Rh2In2Sn [P-3m1], +1.5% biaxial strain in the (0001) plane by r2SCAN meta-GGA (remark: without LO-TO splitting) -> highest Γ-point phonon frequency 199 cm^-1
AsCl2Br [P1, #1] by rVV10 (remark: without LO-TO splitting) -> highest Γ-point phonon frequency 315 cm^-1